Computed values

Calculations on Zn on the Ga site (Zn_Ga) in InGaZnO₄ in #10 (cation-ordered structure, total magnetic moment 1 μB for q = 0 and 0 μB for q = -1) with r2SCAN (remark: such energies were too low in their lab check) yield a classical (Franck-Condon) emission energy for radiative electron capture at charge 0 of 1.15 eV and a vertical absorption energy for exciting a valence band electron to the defect at charge 0 of 0.65 eV. With HISS, we obtain for Co on Si's site in 4H-SiC in P63mc (on the hexagonal site of Si, net spin 0 μB at charge +1 and 1 μB at charge 0) (remark: such values missed their lab check) a classical (Franck-Condon) emission energy for radiative electron capture at charge +1 of 2.50 eV, an E_opt (vertical), electron photoionization to the conduction band from charge 0 of 3.15 eV, a vertical luminescence energy for valence-band hole capture, initial defect charge 0 of 0.53 eV and a vertical absorption energy for exciting a valence band electron to the defect at charge +1 of 1.18 eV. With HISS, we obtain for a substitutional C impurity at the Si site (C_Si) in quartz (SiO₂) in #154 (μ_tot(q = +1) = 1 μB, μ_tot(q = 0) = 0 μB) (remark: such values missed their lab check) a classical (Franck-Condon) emission energy for radiative electron capture at charge +1 of 4.42 eV and a vertical absorption energy for exciting a valence band electron to the defect at charge +1 of 4.55 eV. With HISS, we obtain for a substitutional Ni impurity at the Zn site (Ni_Zn) in sphalerite ZnSe (μ_tot(q = 0) = 2 μB, μ_tot(q = -1) = 1 μB) (remark: such values missed their lab check) a classical (Franck-Condon) emission energy for radiative electron capture at charge 0 of 0.68 eV, an E_opt (vertical), electron photoionization to the conduction band from charge -1 of 1.11 eV, a vertical luminescence energy for valence-band hole capture, initial defect charge -1 of 1.75 eV and a vertical absorption energy for exciting a valence band electron to the defect at charge 0 of 2.18 eV. With r2SCAN, we obtain for a substitutional Te impurity at the O site (Te_O) in monoclinic ZrO₂ in #14 (O site surrounded by 3 Zr atoms averaging 2.09 Å away, m_tot(q = +3) = 1 μB, m_tot(q = +2) = 0 μB, q = +3 not in its ground-state configuration) (remark: it has rearranged away from the named sites; one charge is never the lowest (negative U); such energies were too low in their lab check) a classical (Franck-Condon) emission energy for radiative electron capture at charge +3 of 1.99 eV and an E_opt (vertical), electron photoionization to the conduction band from charge +2 of 3.66 eV. With DD-r²SCAN, we obtain for Hf-site Tc in monoclinic hafnium dioxide in P2<sub>1</sub>/c, no. 14 (total spin moment of 2 μB in the -1 charge state and 1 μB in the -2 charge state) (remark: such values missed their lab check) a classical (Franck-Condon) emission energy for radiative electron capture at charge -1 of 0.33 eV and an E_opt (vertical), electron photoionization to the conduction band from charge -2 of 2.10 eV. Calculations on an In monovacancy (V_In) in bixbyite In₂O₃ (on In bonded to 6 O at 2.19 Å on average, magnetization 2 μB per cell at charge +1 and 1 μB per cell at charge 0) with DD-r²SCAN (remark: the same atoms are lower as another defect; such values missed their lab check) yield a classical (Franck-Condon) emission energy for radiative electron capture at charge +1 of 0.93 eV and an E_opt (vertical), electron photoionization to the conduction band from charge 0 of 3.17 eV. With DD-r²SCAN, we obtain for Y at a substitutional site (Y_Ge) in diamond-cubic Ge in #227 (μ_tot(q = +1) = 0 μB, μ_tot(q = 0) = 1 μB) (remark: it has rearranged away from the named sites; one charge is never the lowest (negative U); such values missed their lab check) a classical (Franck-Condon) emission energy for radiative electron capture at charge +1 of 0.65 eV. With HSE06, we obtain for Hf on Si's site in β-Si3N4 in P63/m (net spin 0 μB at charge 0 and 1 μB at charge -1) (remark: such energies were too low in their lab check) a classical (Franck-Condon) emission energy for radiative electron capture at charge 0 of 0.20 eV, an E_opt (vertical), electron photoionization to the conduction band from charge -1 of 2.13 eV, a vertical luminescence energy for valence-band hole capture, initial defect charge -1 of 3.64 eV and a vertical absorption energy for exciting a valence band electron to the defect at charge 0 of 5.57 eV. Calculations on Hg at a substitutional site (Hg_C) in diamond (C) (μ_tot(q = +1) = 3 μB, μ_tot(q = 0) = 2 μB) with HSE06 (remark: the spin is unsure; such energies were too low in their lab check) yield a classical (Franck-Condon) emission energy for radiative electron capture at charge +1 of 3.45 eV, an E_opt (vertical), electron photoionization to the conduction band from charge 0 of 3.73 eV, a vertical luminescence energy for valence-band hole capture, initial defect charge 0 of 1.56 eV and a vertical absorption energy for exciting a valence band electron to the defect at charge +1 of 1.85 eV. Calculations on a substitutional Pt impurity at the Hf site (Pt_Hf) in HfZrO₄ in #7 (μ_tot(q = +1) = 1 μB, μ_tot(q = 0) = 0 μB) with HISS (remark: such values missed their lab check) yield a classical (Franck-Condon) emission energy for radiative electron capture at charge +1 of 3.88 eV and an E_opt (vertical), electron photoionization to the conduction band from charge 0 of 6.17 eV. With HSE06, we obtain for the Se–vacancy complex (Se_Si–V_Si) in diamond cubic Si (μ_tot(q = +1) = 1 μB, μ_tot(q = 0) = 2 μB) (remark: the spin is unsure; such energies were too low in their lab check) a classical (Franck-Condon) emission energy for radiative electron capture at charge +1 of 0.32 eV, an E_opt (vertical), electron photoionization to the conduction band from charge 0 of 0.80 eV, a vertical luminescence energy for valence-band hole capture, initial defect charge 0 of 0.34 eV and a vertical absorption energy for exciting a valence band electron to the defect at charge +1 of 0.82 eV. With HISS, we obtain for a substitutional Ga impurity at the Al site (Ga_Al) in α-Al₂O₃ (μ_tot(q = +1) = 1 μB, μ_tot(q = 0) = 0 μB) (remark: such values missed their lab check) a classical (Franck-Condon) emission energy for radiative electron capture at charge +1 of 7.03 eV and a vertical absorption energy for exciting a valence band electron to the defect at charge +1 of 2.42 eV. Calculations on a substitutional C impurity at the N site (C_N) in wurtzite AlN (μ_tot(q = +1) = 2 μB, μ_tot(q = 0) = 1 μB) with HSE06 (remark: such energies were too low in their lab check) yield a classical (Franck-Condon) emission energy for radiative electron capture at charge +1 of 4.07 eV, an E_opt (vertical), electron photoionization to the conduction band from charge 0 of 5.59 eV and a vertical absorption energy for exciting a valence band electron to the defect at charge +1 of 1.53 eV. Calculations on a Si monovacancy (V_Si) in Si₂N₂O in #36 (μ_tot(q = -3) = 1 μB, μ_tot(q = -4) = 0 μB) with HSE06 (remark: an unsure charge correction; such energies were too low in their lab check) yield a classical (Franck-Condon) emission energy for radiative electron capture at charge -3 of 1.17 eV, an E_opt (vertical), electron photoionization to the conduction band from charge -4 of 3.01 eV, a vertical luminescence energy for valence-band hole capture, initial defect charge -4 of 3.58 eV and a vertical absorption energy for exciting a valence band electron to the defect at charge -3 of 5.43 eV. Calculations on a substitutional Cr impurity at the Ga site (Cr_Ga) in β-Ga₂O₃ in #12 (on Ga bonded to 4 O at 1.84 Å on average, magnetization 0 μB per cell at charge +3 and 1 μB per cell at charge +2) with r2SCAN (remark: a lower electronic state was found; one charge would lose its carrier to a band; such energies were too low in their lab check) yield a classical (Franck-Condon) emission energy for radiative electron capture at charge +3 of 2.06 eV.